Calculated properties

Compound  Symmetry  System  Method  Theoretical band gap [eV]
rhombohedral Sr2AuO2I  R-3m  in the unit cell of Ba2AuO2I  HSE03  3.45